MgO, titanium atom occupying a magnesium lattice site complexed with a scandium atom occupying a magnesium lattice site (Ti(Mg)–Sc(Mg)), charge 0, spin 3/2, about C2v symmetry, nucleus: O with 6 Mg at 2.08 to 2.11 Å, 4.7 Å from the atom with the most spin, mean of 2 alike by r²SCAN on HSE06 geometries → nuclear quadrupole coupling constant of ¹⁷O 0.44 MHz, net unpaired spin inside the atomic Voronoi polyhedron 0.001 electrons
monoclinic HfO2 (P21/c, #14), osmium atom occupying a hafnium lattice site (Os(Hf)), charge -3, spin 1/2, about C1 symmetry, nucleus: O with 2 Hf at 2.02 to 2.13 Å and 1 Os at 2.09 Å, 2.09 Å from the atom with the most spin by r²SCAN on HSE06 geometries (remark: this charge is never the stable one) → nuclear quadrupole coupling constant of ¹⁷O -2.49 MHz, net unpaired spin inside the atomic Voronoi polyhedron 0.012 electrons
ordered Hf0.5Zr0.5O2 (Pc, #7), antimony atom occupying a hafnium lattice site (Sb(Hf)), polar orthorhombic phase, Hf and Zr in alternate (001) planes, charge 0, spin 1/2, about C1 symmetry, nucleus: O with 1 Sb at 2.04 Å, 1 Hf at 2.13 Å and 1 Zr at 2.17 Å, 2.04 Å from the atom with the most spin by r²SCAN on HSE06 geometries (remark: this charge is never the stable one) → nuclear quadrupole coupling constant of ¹⁷O -4.31 MHz, net unpaired spin inside the atomic Voronoi polyhedron 0.126 electrons
rutile GeO2 (P42/mnm), Ag on Ge's site, charge -1, spin 1, about D2h symmetry, nucleus: O with 2 Ge at 1.82 to 1.84 Å and 1 Ag at 2.06 Å, 2.06 Å from the atom with the most spin, mean of 4 alike by r²SCAN on HSE06 geometries → nuclear quadrupole coupling constant of ¹⁷O 8.01 MHz, net unpaired spin inside the atomic Voronoi polyhedron 0.172 electrons
hafnon (HfSiO4), hydrogen interstitial complexed with a fluorine atom occupying an oxygen lattice site (H(i)–F(O)), charge -1, spin 1/2, about C1 symmetry, nucleus: O with 1 Si at 1.65 Å and 2 Hf at 2.16 to 2.22 Å, 4.43 Å from the atom with the most spin by DFT-HSE06 (remark: this charge is never the stable one; the sign means little, as η is near 1) → nuclear quadrupole coupling constant of ¹⁷O 3.35 MHz, electric field gradient asymmetry parameter 0.92
alpha-Al2O3 (R-3c, #167), oxygen vacancy complexed with a gallium atom occupying an aluminum lattice site (V(O)–Ga(Al)), charge -1, spin 1/2, about C1 symmetry, nucleus: O with 3 Al at 1.82 to 1.91 Å and 1 Ga at 2.18 Å, 2.18 Å from the atom with the most spin by r²SCAN on HSE06 geometries → nuclear quadrupole coupling constant of ¹⁷O 1.77 MHz, net unpaired spin inside the atomic Voronoi polyhedron 0.028 electrons
alpha-quartz SiO2 (P3221), Ga on Si's site next to S on O's site, charge +2, spin 1/2, about C1 symmetry, nucleus: O with 2 Si at 1.62 Å, 2.86 Å from the atom with the most spin by r²SCAN on HSE06 geometries → nuclear quadrupole coupling constant of ¹⁷O -5.11 MHz, net unpaired spin inside the atomic Voronoi polyhedron 0.033 electrons
monoclinic ZrO2, oxygen vacancy complexed with a titanium atom occupying a zirconium lattice site (V(O)–Ti(Zr)), charge -1, spin 1/2, on the O site with 3 Zr at a mean 2.09 Å, about C1 symmetry, nucleus: O with 2 Zr at 2.03 to 2.05 Å and 1 Ti at 2.06 Å, 2.06 Å from the atom with the most spin by r²SCAN on HSE06 geometries → nuclear quadrupole coupling constant of ¹⁷O 0.48 MHz, net unpaired spin inside the atomic Voronoi polyhedron 0.006 electrons
ZrSiO4 (I41/amd), Y on Zr's site next to interstitial H, charge -1, spin 1/2, about C1 symmetry, nucleus: O with 1 Si at 1.61 Å and 2 Zr at 2.20 to 2.22 Å, 2.22 Å from the atom with the most spin by r²SCAN on HSE06 geometries (remark: this charge is never the stable one) → nuclear quadrupole coupling constant of ¹⁷O -2.49 MHz, net unpaired spin inside the atomic Voronoi polyhedron 0.029 electrons
bixbyite In2O3 (Ia-3, #206), molybdenum atom occupying an indium lattice site complexed with an aluminum atom occupying an indium lattice site (Mo(In)–Al(In)), charge +1, spin 1, on the In site with 6 O at a mean 2.18 Å and the In site with 6 O at a mean 2.19 Å, about C1 symmetry, nucleus: O with 1 Mo at 2.01 Å, 1 Al at 2.15 Å and 2 In at 2.25 to 2.28 Å, 2.01 Å from the atom with the most spin by DFT-HSE06 (remark: the sign means little, as η is near 1) → nuclear quadrupole coupling constant of ¹⁷O -2.65 MHz, electric field gradient asymmetry parameter 0.90
beta-Ga2O3 (C2/m, #12), strontium atom occupying a gallium lattice site (Sr(Ga)), charge +2, spin 3/2, on the Ga site with 6 O at a mean 2.00 Å, about Cs symmetry, nucleus: O with 2 Ga at 1.88 to 2.04 Å and 1 Sr at 2.39 Å, with the most spin, mean of 2 alike by r²SCAN on HSE06 geometries (remark: a lower, rearranged state exists; a state with opposed spins is lower; the ground state is unsure) → nuclear quadrupole coupling constant of ¹⁷O -7.93 MHz, net unpaired spin inside the atomic Voronoi polyhedron 0.538 electrons
cubic Y2O3 (Ia-3), Zr on Y's site next to Zr on Y's site, charge -1, spin 1/2, on the Y site with 6 O at a mean 2.28 Å and the Y site with 6 O at a mean 2.28 Å, about C1 symmetry, nucleus: O with 4 Y at 2.24 to 2.34 Å, 4.05 Å from the atom with the most spin by r²SCAN on HSE06 geometries → nuclear quadrupole coupling constant of ¹⁷O -0.84 MHz, net unpaired spin inside the atomic Voronoi polyhedron 0.042 electrons
rutile (TiO2), iridium atom occupying a titanium lattice site (Ir(Ti)), charge +3, spin 1, about D2h symmetry, nucleus: O with 3 Ti at 1.94 to 2.00 Å, 4.56 Å from the atom with the most spin, mean of 8 alike by DD-PBE0 on HSE06 geometries (remark: the ground state is unsure; the sign means little, as η is near 1) → nuclear quadrupole coupling constant of ¹⁷O -1.27 MHz
ZnO, silicon atom occupying a zinc lattice site complexed with a silver atom occupying a zinc lattice site (Si(Zn)–Ag(Zn)), charge +2, spin 1/2, about C1 symmetry, nucleus: O with 3 Zn at 1.95 to 1.98 Å and 1 Ag at 2.06 Å, 2.06 Å from the atom with the most spin by r²SCAN on HSE06 geometries → nuclear quadrupole coupling constant of ¹⁷O -2.22 MHz, net unpaired spin inside the atomic Voronoi polyhedron 0.146 electrons